Computed values

SrGa2Te4 (space group #97) by HSE06 + SOC => thermopower S (undoped, T = 600 K) -234 μV/K, thermopower S (undoped, T = 900 K) -199 μV/K
La2SnS5 (space group #55) by HSE06 + SOC => thermopower S (undoped, T = 300 K) -461 μV/K, thermopower S (undoped, T = 600 K) -232 μV/K, thermopower S (undoped, T = 900 K) -174 μV/K
CuAl3As2Se2 (space group #115) by r2SCAN meta-GGA => root-mean-square displacement of Cu along one axis at 0 K 0.054 Å, root-mean-square displacement of Al along one axis at 0 K 0.052 Å, root-mean-square displacement of As along one axis at 0 K 0.041 Å, root-mean-square displacement of Se along one axis at 0 K 0.042 Å
layered alpha-lithium aluminum oxide by r2SCAN meta-GGA (remark: without LO-TO splitting) => ω_max(Γ) 733 1/cm
wurtzite CdO (space group P63mc), electrons by r2SCAN + SOC (remark: The undoped crystal's own electrons and holes change the coefficient by 10 μV/K or more up to 10¹⁸ per cm³ at 600 K and up to 10¹⁹ at 900 K, and the second set's often at heavier doping and lower temperature too. Those values hang on the gap, and on giving electrons and holes the same relaxation time. r2SCAN usually makes a gap too narrow. HSE06 gives these bands a gap of 1.10 eV) => max. power factor/τ (Seebeck magnitude ≥ 100 μV/K, T = 600 K) 2.7 ×10¹⁰ W/(m K² s), max. power factor/τ (Seebeck magnitude ≥ 100 μV/K, T = 900 K) 5.5 ×10¹⁰ W/(m K² s)
SrHg2O2Cl2 (space group P21/c) by r2SCAN meta-GGA (remark: without LO-TO splitting) => ω_max(Γ) 565 1/cm
CF-type monocalcium aluminate, temperature: 600 K by r2SCAN meta-GGA => third-order force as a percentage of the second-order force for classical thermal displacements 16, four-phonon scattering as a percentage of all scattering of heat-carrying phonons 7, percent of lattice heat conduction due to interband phonon tunneling 17
BaNbVO6 (space group #143), electron carriers by r2SCAN + SOC (remark: The electrons are so heavy that they may hop rather than move in bands, which the calculation assumes) => max. power factor/τ (T = 300 K) 7.2 ×10¹⁰ W/(m K² s), max. power factor/τ (T = 600 K) 6.8 ×10¹⁰ W/(m K² s), max. power factor/τ (T = 900 K) 6.1 ×10¹⁰ W/(m K² s)
orthorhombic zinc silicon nitride, temperature: 600 K by r2SCAN meta-GGA => median phonon MFP for thermal transport 240 nm, median group velocity vg of the heat carriers 4.7 km/s, median τ of heat-carrying phonons 42 ps
K2MnS2 (space group #72) by r2SCAN+rVV10 => phonon cut-off frequency ν_max 329 1/cm, highest LO phonon frequency at Γ 329 1/cm, average phonon frequency ⟨ω⟩ 162 1/cm, Debye temperature from the mean lattice vibrational frequency 312 K, largest phonon band gap 64 1/cm, vibrational zero-point energy 30.2 meV per atom
TiSn(PO4)2 (space group #11), temperature: 600 K by r2SCAN meta-GGA => median phonon MFP for thermal transport 5.5 nm, median group velocity vg of the heat carriers 2.4 km/s, median τ of heat-carrying phonons 2.0 ps
Na3DyCl6 (space group #14) by r2SCAN+rVV10 => sodium phonon band centre 139 1/cm, dysprosium phonon band centre 109 1/cm, chlorine phonon band centre 151 1/cm